Calculated properties

At the r2SCAN level, Mn2 O5 Sr2 (Pbam, no. 55) shows a shear modulus of elasticity of 84 GPa and a Young modulus of 206 GPa.
At the r2SCAN level, Pb1 Pt1 (P6$_3$/mmc, no. 194) shows a shear modulus of elasticity of 34 GPa and a Young modulus of 93 GPa.